| Formula | Symmetry | System | Theory | Result |
|---|---|---|---|---|
| Pt3Fe | Cmmm | +4.5% biaxial strain in the (001) plane | DFT (PBEsol) | largest Fe–ligand distance in the first coordination shell 2.838 Å; (001) out-of-plane strain -2.807 % |
| HgInGaSe4 | Aem2 | - | PBE0@PBE | calculated band gap 1.78 eV |